Simulation summary

Ni6Zn2C [Fm-3m], (111) surface, 4.2 Å film / DFT-HSE06 (remark: doubtful: it includes the strain energy of another functional's geometry) / surface energy: 2.00 J/m²
Ti$_{4}$Mo(010) slab [P2$_{1}$/m], 4.4 Å thick film / rev-vdW-DF2 (remark: doubtful: it includes the strain energy of another functional's geometry) / surface energy: 1.98 J/m²
Mg2Ga2Al3 [C2/m], (010) surface, 10.1 Å film / DFT (LDA) (remark: doubtful: it includes the strain energy of another functional's geometry) / surface energy: 1.03 J/m²
Hf$_{5}$Te$_{4}$(110) slab [I4/m], 22.5 Å thick film / PET-MAD-S 1.6 (machine-learned potential) / surface energy: 0.54 J/m²